* SrSc2Se4 in Fd-3m: PBEsol elastic tensor component C11 52.20 GPa, elastic tensor component C12 54.93 GPa, elastic tensor component C44 17.35 GPa
* Cd1 Cl2 Tl2 in #139: PBEsol (remark: doubtful: the cell is unstable against strain in DFT) elastic tensor component C11 9.39 GPa, elastic tensor component C12 15.91 GPa, elastic tensor component C13 9.97 GPa, elastic tensor component C33 20.03 GPa, elastic tensor component C44 -3.57 GPa
* Hg1 Pb3 S1 Te3 in #160: PET-MAD-S 1.6 (machine-learned potential) (remark: doubtful: the cell is unstable against strain in DFT) elastic tensor component C11 52.80 GPa, elastic tensor component C12 47.20 GPa, elastic tensor component C13 34.52 GPa, elastic tensor component C33 63.52 GPa, elastic tensor component C44 -3.43 GPa
* RbPbIrH6 in F-43m: PBEsol (remark: doubtful: the cell is unstable against strain in DFT) elastic tensor component C11 58.81 GPa, elastic tensor component C12 26.34 GPa, elastic tensor component C44 -30.22 GPa
* Co2 Ge1 Ni2 Ti1 in #99: PBEsol (remark: doubtful: the cell is unstable against strain in DFT) elastic tensor component C11 196.5 GPa, elastic tensor component C12 192.9 GPa, elastic tensor component C13 192.6 GPa, elastic tensor component C33 212.0 GPa, elastic tensor component C44 -161.6 GPa
* Ag1 Ba1 Na1 S4 Sn1 in #82: PET-OMat-S (machine-learned potential) elastic tensor component C11 62.13 GPa, elastic tensor component C12 33.44 GPa, elastic tensor component C13 25.30 GPa, elastic tensor component C33 39.06 GPa, elastic tensor component C44 13.45 GPa
* Ag1 Al1 Ti2 in #123: HSE12 elastic tensor component C11 154.0 GPa, elastic tensor component C12 114.2 GPa, elastic tensor component C13 92.39 GPa, elastic tensor component C33 206.6 GPa, elastic tensor component C44 84.21 GPa
* PbHgSnS3 in P3m1: PBEsol (remark: doubtful: the cell is unstable against strain in DFT) elastic tensor component C11 82.50 GPa, elastic tensor component C12 68.68 GPa, elastic tensor component C13 53.53 GPa, elastic tensor component C33 85.85 GPa, elastic tensor component C44 -5.94 GPa
* Ca4 In1 in #87: PET-OMAD-S (machine-learned potential) elastic tensor component C11 -19.09 GPa, elastic tensor component C12 41.34 GPa, elastic tensor component C13 12.14 GPa, elastic tensor component C33 34.51 GPa, elastic tensor component C44 15.21 GPa
* Ag2 Br4 Co1 in #121: SevenNet-0 (machine-learned potential) elastic tensor component C11 7.62 GPa, elastic tensor component C12 1.45 GPa, elastic tensor component C13 10.68 GPa, elastic tensor component C33 19.51 GPa, elastic tensor component C44 5.84 GPa, maximum phonon frequency at Γ (simulation cell) 204.5 1/cm
* KRbS in P63/mmc: MACE-MPA-0 (machine-learned potential) (remark: doubtful: the cell is unstable against strain in DFT) elastic tensor component C11 30.41 GPa, elastic tensor component C12 33.57 GPa, elastic tensor component C13 8.14 GPa, elastic tensor component C33 26.52 GPa, elastic tensor component C44 11.62 GPa
* Ga3AlN3Sb in R3m: PBEsol (remark: doubtful: the cell is unstable against strain in DFT) elastic tensor component C11 227.3 GPa, elastic tensor component C12 94.76 GPa, elastic tensor component C13 26.17 GPa, elastic tensor component C33 44.10 GPa, elastic tensor component C44 -41.85 GPa